Formula  Space group  Case  Theory  Remark  Result
Ba3Hf2O9Sn  P-3m1  lattice fixed to that of Ba3Ti2SnO9  HISS+SOC  -  calculated band gap 7.01 eV
ilmenite CdSnO3  R-3  +1.5% uniaxial strain along [11-20]  DFT (LDA)  -  energy relative to the unstrained cell 1.613 meV/atom; uniaxial stress, positive in tension 2.732 GPa
Mg2O3Zn  I4/mmm  P = 8 GPa  DFT-r2SCAN  -  volume 9.0 Å³ per atom
Al2AsIn2PSb2  C2  lattice fixed to that of Ga2Al2PSb2As  SCAN  -  calculated band gap 1.27 eV
LuO8ScTa2  C2  -  DFT (LDA)  doubtful  mean electron mass 1.45 electron masses
AuGa5  P-62m  -  DFT (LDA)  -  density of states within about 0.2 eV of the Fermi level 0.330 states/eV per atom
Rb4KH5  R-3m  -  DFT-PBEsol  -  volume 25.2 Å³ per atom
Ga2Mn6Si3Sn  Cmmm  -  DFT-r2SCAN  doubtful: it relaxed to a cell whose proportions differ from the given one's by over 8%  net moment 1.47 μB per atom
IrGaAl2  Cmcm  -  DFT-r2SCAN  -  density 8.619 g/cm³; mean distance to the nearest neighbour 2.578 Å; lattice constant a 3.052 Å; lattice constant b 9.426 Å; lattice constant c 8.461 Å; mean distance from the Ir site to its 9 nearest neighbours 2.606 Å
fluorite-type Cl2Sr  -  under uniaxial strain of -1.6% in the [110] direction  HSE06+D3  -  lowest optical phonon at the zone centre (negative if imaginary) 133.5 cm⁻¹
Sc2HfTe4  Cmmm  +2% biaxial strain in the (001) plane  BEEF-vdW  -  volume 29.3 Å³ per atom
PbTi2O5  C2  -  DFT-HSE06  -  volume 12.3 Å³ per atom